DFT results

DFT-PBEsol predicts that a film, in (100) orientation, of MoSi2 (about 8 Å thick, with Nb for the outermost Mo) has a work function of 4.70 eV.